Computed values

HoMoB₄ (holmium molybdenum boride) [No. 55], substitutional Si on the B site (Si_B), Wyckoff position 4h (0.21, 0.81, 0.5), at the chemical potential limit most favourable to the defect
functional: r²SCAN with HSE06 band edges
remark: further charges may be stable
formation energy with the Fermi level at midgap: 0.94 eV

YPd [Cmcm]
functional: DFT-r2SCAN
E_form: -0.9 eV atom⁻¹
measured: YPd (phase not stated): formation enthalpy = -190 kJ/mol (298 K, high temperature calorimetry)

MnRhSb (manganese rhodium antimonide) [No. 216], (1 0 0) slab, top layer a half-occupied layer of Rh, then MnSb
functional: DFT-r2SCAN
local magnetic moment of the topmost Mn atoms: 4.05 μB

ZnTiF6 [R-3], Zn vacancy
functional: r²SCAN with HSE06 band edges
N_unpaired (q = 0): 0.00
N_unpaired (q = -1): 1
N_unpaired (q = -2): 0.00